Simulation summary

| crystal | space group | case | functional | result |
|---|---|---|---|---|
| (10$\bar{1}$0) wurtzite BeO surface | P6$_3$mc, no. 186 | t$_{film}$ = 18.7 Å | PBEsol | average nearest-neighbor distance 1.616 Å; z$_{max}$ − z$_{min}$ of the slab's atomic positions 17.05 Å; minimum nearest-neighbour distance 1.502 Å |
| Sn2Si3GeN8 | Pm | - | PBEsol | electron effective mass 0.33 m0 |
| MgCdGe$_2$P$_4$ | I$\bar{4}$, no. 82 | - | PET-MAD-S 1.6 (machine-learned potential) | Hill shear modulus 33.34 GPa; polycrystalline Young's modulus (Hill) 86.04 GPa; highest Γ-point phonon frequency of the simulation cell 374.9 cm-1; enthalpy of mixing ΔH$_{mix}$ from the I$\bar{4}$2d end members CdGeP$_2$ and MgGeP$_2$ -0.466 meV/atom; Hill-averaged Poisson ratio 0.290; longitudinal sound velocity v$_l$ (polycrystalline) 5.470 km s⁻¹ |
| Al$_5$PAs$_3$Sb | R3m, no. 160 | - | r²SCAN | a-axis lattice constant 4.054 Å; unit cell dimension c 49.77 Å; ρ$_{calc}$ 3.603 g/cm3; average nearest-neighbor distance 2.452 Å; minimum nearest-neighbour distance 2.377 Å |